Computed values

Task: estimate the PBE0-D3(BJ) result for the gas-phase reaction SiBr3I → SiBr3 + I.
Answer: reaction enthalpy at 298 K 278.4 kJ/mol and reaction entropy at 298 K and 1 bar 141 J/(mol K)

Q: What does ωB97M-V//ωB97X-D3(BJ) give for the gas-phase ligand exchange Ti(CH3)Cl3 + Si2H6 → TiHCl3 + CH3SiH2SiH3 (remark: not checked against measurements)?
A: The reaction enthalpy at 298 K is 18.5 kJ/mol, the Gibbs energy of reaction at 100 °C and 1 bar is 13.1 kJ/mol, the Gibbs energy of reaction at 200 °C and 1 bar is 11.9 kJ/mol, the Gibbs energy of reaction at 300 °C and 1 bar is 10.8 kJ/mol and the Gibbs energy of reaction at 400 °C and 1 bar is 9.8 kJ/mol.

Q: What does rev-vdW-DF2//PBE0-D3(BJ) give for the gas-phase reaction MoO2(acac)2 → MoO2(acac) + acac (acac: acetylacetonate) (remark: not checked against measurements)?
A: The reaction enthalpy at 298 K is 328.5 kJ/mol.

Task: estimate the ωB97M-V//ωB97X-D3(BJ) result for the bimolecular oxidative-addition reaction between RhCl(CO)(g) and N$_2$H$_4$(g) producing Rh(NH$_2$)$_2$Cl(CO)(g) (remark: this method missed its lab check on transition metals' reaction enthalpies).
Answer: reaction enthalpy at 298 K -149.5 kJ/mol, Gibbs energy of reaction at 100 °C and 1 bar -86.2 kJ/mol, Gibbs energy of reaction at 200 °C and 1 bar -69.7 kJ/mol, Gibbs energy of reaction at 300 °C and 1 bar -53.4 kJ/mol and Gibbs energy of reaction at 400 °C and 1 bar -37.5 kJ/mol

Task: estimate the CCSD(T)//PBE0-D3(BJ) result for the gas-phase reaction AlClF2 → AlF2 + Cl (remark: not checked against measurements).
Answer: reaction enthalpy at 298 K 482.5 kJ/mol

Task: estimate the ωB97M(2)//PBE0-D3(BJ) result for the gas-phase reaction SiH3(NEt2) → SiH2 + HNEt2 (remark: not checked against measurements).
Answer: reaction enthalpy at 298 K 267.4 kJ/mol

Task: estimate the CCSD(T)//ωB97X-D3(BJ) result for the gas-phase formation of SiCl$_3$I and AlHI$_2$ from SiHCl$_3$ and AlI$_3$ via ligand exchange (remark: not checked against measurements).
Answer: reaction enthalpy at 298 K 75.0 kJ/mol

Q: What does CCSD(T)//PBE0-D3(BJ) give for the gas-phase reaction Zr(nPr)(NMe2)3 → ZrH(NMe2)3 + propene (remark: not checked against measurements)?
A: The reaction enthalpy at 298 K is 104.7 kJ/mol.

Q: What does PBE0-D3(BJ)//ωB97X-D3(BJ) give for the gas-phase reaction Si(CH3)2(N(CH3)2)2 + B(OH)(OSiH3)2 → Si(CH3)2(N(CH3)2)(OB(OSiH3)2) + HN(CH3)2 (second reactant: a molecular model of boron's hydroxyl; surface modeled: silica) (remark: not checked against measurements)?
A: The reaction enthalpy at 298 K is -55.5 kJ/mol.

Q: What does optB88-vdW//PBE0-D3(BJ) give for the gas-phase reaction tmeda → CH3N(CH3)CHCH2 + HN(CH3)2 (tmeda: tetramethylethylenediamine) (remark: not checked against measurements)?
A: The reaction enthalpy at 298 K is 43.3 kJ/mol.

Task: estimate the r2SCAN-D4//PBE0-D3(BJ) result for the gas-phase reaction AlH2F → AlH + HF (remark: not checked against measurements).
Answer: reaction enthalpy at 298 K 321.4 kJ/mol

Task: estimate the r2SCAN-D4//ωB97X-D3(BJ) result for the gas-phase formation of SiH(CH$_3$)$_3$ and AlH$_2$(CH$_3$) from Si(CH$_3$)$_4$ and AlH$_3$ via ligand exchange (remark: not checked against measurements).
Answer: reaction enthalpy at 298 K 0.0 kJ/mol

Task: estimate the PBE0-D3(BJ)//ωB97X-D3(BJ) result for the gas-phase ligand exchange RhF6 + AlCl3 → RhClF5 + AlCl2F (remark: not checked against measurements).
Answer: reaction enthalpy at 298 K -57.8 kJ/mol

Task: estimate the r2SCAN-D4//ωB97X-D3(BJ) result for the gas-phase reaction CH3CH2OH + cyclo[CH2SiH2CH2SiH2] → CH3CH2OSiH2CH2SiH2CH3 (second reactant: a molecular model of a carbosilane ring of two Si; surface modeled: a low-k organosilicate) (remark: not checked against measurements).
Answer: reaction enthalpy at 298 K -182.3 kJ/mol

Q: What does PBE0-D3(BJ) give for the gas-phase reaction SiH2(NMe2)2 + HF → SiHF(NMe2)2 + H2?
A: The reaction enthalpy at 298 K is -141.1 kJ/mol and the reaction entropy at 298 K and 1 bar is -22 J/(mol K).

Task: estimate the ωB97M-V//ωB97X-D3(BJ) result for the homogeneous gas-phase silylation step TiCl$_4$ + Si$_2$H$_6$ → Ti(SiH$_3$)Cl$_3$ + SiH$_3$Cl (remark: not checked against measurements).
Answer: reaction enthalpy at 298 K 53.6 kJ/mol, Gibbs energy of reaction at 100 °C and 1 bar 47.2 kJ/mol, Gibbs energy of reaction at 200 °C and 1 bar 46.2 kJ/mol, Gibbs energy of reaction at 300 °C and 1 bar 45.3 kJ/mol and Gibbs energy of reaction at 400 °C and 1 bar 44.5 kJ/mol

Task: estimate the PBE0-D3(BJ) result for the gas-phase reaction Al(N(CH3)2)(C2H5)2 → Al(C2H5)2 + N(CH3)2 (remark: not checked against measurements).
Answer: reaction enthalpy at 298 K 371.6 kJ/mol and reaction entropy at 298 K and 1 bar 190 J/(mol K)

Task: estimate the PBE0-D3(BJ)//ωB97X-D3(BJ) result for vapor-phase HCHO addition to WO$_2$Cl$_2$ producing W(HCOO)(OH)Cl$_2$ (remark: not checked against measurements; strong spin-orbit coupling is left out).
Answer: reaction enthalpy at 298 K 26.7 kJ/mol

Task: estimate the ωB97M(2)//PBE0-D3(BJ) result for the gas-phase reaction CH3C(O)NCH2 → CH2CO + CH2NH (remark: not checked against measurements).
Answer: reaction enthalpy at 298 K 119.8 kJ/mol

Task: estimate the CCSD(T)//PBE0-D3(BJ) result for the gas-phase reaction Zn(C2H5)(hfac) → Zn + CH3CH2OC(CF3)CHC(CF3)O (hfac: hexafluoroacetylacetonate) (remark: not checked against measurements).
Answer: reaction enthalpy at 298 K 205.9 kJ/mol

Q: What does PBE0-D3(BJ)//ωB97X-D3(BJ) give for the bimolecular gas-phase abstraction step H + RuCl4 → RuCl3 + HCl (remark: the same calculation in ωB97M-V missed its lab check on transition metals' reaction enthalpies; a ground state's spin is unsure)?
A: The reaction enthalpy at 298 K is -184.6 kJ/mol.

Q: What does CCSD(T)//ωB97X-D3(BJ) give for the gas-phase formation of RhCl(CO)$_2$ and SiH$_2$ClCH$_2$CHCH$_2$ from Rh(CH$_2$CHCH$_2$)(CO)$_2$ and SiH$_2$Cl$_2$ via ligand exchange (remark: not checked against measurements)?
A: The reaction enthalpy at 298 K is 123.1 kJ/mol.

Task: estimate the ωB97M(2)//PBE0-D3(BJ) result for the gas-phase reaction SiMe3(NMe2) + HF → SiMe3F + HNMe2 (remark: not checked against measurements).
Answer: reaction enthalpy at 298 K -94.0 kJ/mol

Q: What does ωB97M(2)//PBE0-D3(BJ) give for the gas-phase reaction As(NiPr2)3 → As(NHiPr)(NiPr2)2 + propene (remark: not checked against measurements)?
A: The reaction enthalpy at 298 K is 43.6 kJ/mol.